Calculated properties

When W_Ni at the Σ11 (113)[1-10] symmetric tilt grain boundary in CaF2-type NiSi<sub>2</sub> (one solute atom per 0.72 nm²) is calculated with DFT (PBEsol) (remark: not checked against measurements), the min E<sub>seg</sub> vs. substitutional solute in bulk NiSi<sub>2</sub> (E<sub>seg</sub> < 0: segregation favored) is -0.77 eV.
When substitutional Al on the Ni site at the coincidence-site-lattice interface between Si-terminated NiSi<sub>2</sub>(111) and N-terminated TiN(111) (one solute atom per 0.88 nm², matched at 7:12 surface cells, rotated by 10.9°, TiN strained by -2.8% and -2.8%) is calculated with DFT (r2SCAN) (remark: not checked against measurements; an idealized interface, with no sites tried inside the TiN), the min E<sub>seg</sub> vs. substitutional solute in bulk NiSi<sub>2</sub> (E<sub>seg</sub> < 0: segregation favored) is -1.82 eV.
When Si-site As at the coincidence heterointerface of NiSi<sub>2</sub>(111) and cubic (3C) SiC(111) with both surfaces terminated by Si (substituting for Si 2.4 Å from the interface plane, one solute atom per 1.13 nm², matched at 9:13 surface cells, rotated by 13.9°, SiC strained by 2.9% and 2.9%) is calculated with DFT (r2SCAN) (remark: not checked against measurements; an idealized interface, with no sites tried inside the SiC), the bulk-to-segregation-site energy difference for the solute, substitutional in bulk NiSi<sub>2</sub> as reference (negative = exothermic segregation) is 0.06 eV.
We ran DFT (PBEsol) on Ti substituting for Si at the coincidence interface of Si-terminated NiSi2(111) with O-terminated α-quartz SiO2(0001) (one solute atom per 0.88 nm², matched at 7:4 surface cells, rotated by 19.1°, SiO2 strained by 2.4% and 2.4%) (remark: not checked against measurements; an idealized interface, with no sites tried inside the SiO2; the partner has distorted) and found that its min E<sub>seg</sub> vs. substitutional solute in bulk NiSi<sub>2</sub> (E<sub>seg</sub> < 0: segregation favored) is -0.40 eV.